First-principles data

At the PBEsol on r²SCAN+rVV10 geometries level, a short-circuited W(110)/Hf$_{0.5}$Zr$_{0.5}$O$_2$(001)/W(110) capacitor with a polar Pca2_1 film (8 cation planes thick, ordered alloy, bcc W strained to fit the film, abrupt single-domain model, polarization counted from cubic fluorite, with 1/2 O added and 1/2 H added for each outermost cation at its top interface, polarized toward the top interface) (remark: not checked against measurements; includes any change in the interface's reconstruction) shows an energy change from the stoichiometric interface (relative to O2 and H2 at 0 K, uncorrected) of -4.31 eV per OH added.
At the r²SCAN+rVV10 level, a shorted capacitor of polar (Pca21) Hf0.5Zr0.5O2 (111) between Ru(0001) electrodes (6 cation planes thick, ordered alloy, hcp Ru strained to fit the film, abrupt single-domain model, polarization counted from cubic fluorite, with 1/2 O added and 1/2 H added for each outermost cation at its top interface, polarized toward the top interface) (remark: not checked against measurements; the film became distorted at an interface; includes any change in the interface's reconstruction) shows an energy change from the stoichiometric interface (relative to O2 and H2 at 0 K, uncorrected) of -3.52 eV per OH added.
At the PBEsol with a finer k-mesh on r²SCAN+rVV10 geometries level, a shorted capacitor of polar (Pca21) Hf0.5Zr0.5O2 (001) between Mo(110) electrodes (8 cation planes thick, ordered alloy, bcc Mo strained to fit the film, abrupt single-domain model, polarization counted from cubic fluorite, with 1/2 O added and 1/2 H added for each outermost cation at its top interface, polarized toward the top interface) (remark: not checked against measurements; includes any change in the interface's reconstruction) shows an energy change from the stoichiometric interface (relative to O2 and H2 at 0 K, uncorrected) of -4.51 eV per OH added.